Computed values

Compound, Space group, System, Method, Remark, Maximum zone-center phonon frequency (no LO-TO splitting) [cm⁻¹], expt.
ReSSe, P6₃mc, -, PBE+D3(BJ), without LO-TO splitting, 359, -
rutile tin dioxide, -, -, PET-OMat-S+D3(BJ) (machine-learned potential), without LO-TO splitting, 723, "highest zone-centre phonon = 777 cm⁻¹ (rutile, single crystal, B2g mode)"
Pd₃Au₅, P4mm, -, PET-OMat-S (machine-learned potential), without LO-TO splitting, 185, -
PdCd3, Pm-3m, "+3% uniaxial strain along [001], other dimensions held", PET-OMAD-S (machine-learned potential), without LO-TO splitting, 157, -
PbCd2SSe2, P-3m1, +3.6% biaxial strain in the (0001) plane, PET-MAD-S 1.6 (machine-learned potential), without LO-TO splitting, 204, -
In2SeS, P-6m2, -, PET-MAD-S 1.6+D3(BJ) (machine-learned potential), without LO-TO splitting, 284, -
Mg₃Zn₃S₅Se, P3m1, -, PET-OMat-S (machine-learned potential), without LO-TO splitting, 384, -
Ga4Al3As7, R3m, R3m order with 14% unlike pairs, PET-MAD-S 1.6+D3(BJ) (machine-learned potential), without LO-TO splitting, 389, -